Formula & Case & Method & Remark & Result \\
\hline
bare Si(100), with buckled dimers (p(2×2)) & one impact of a neutral 50 eV Ar atom, incident at 55° from the normal, on a line that passes 0.80 Å from Si at the top and 1.31 Å from Si 1.4 Å below the top, slab at 0 K & r2SCAN & not checked against measurements; one trajectory, not a mean & residual energy change ΔE (relaxed slab and departed species at rest minus unperturbed slab and free projectile) 5.68 eV \\
dissociation of gas-phase BBr2⁺ into BBr⁺ and Br & - & ωB97M-V//ωB97X-D3(BJ) & not checked against measurements & E_diss at 0 K 5.30 eV \\